First-principles data

DFT (r2SCAN) run on Ca2Cu [Pnma] finished: density of electronic states g(E) within roughly 0.4 eV on either side of the Fermi level = 0.734 states/eV per atom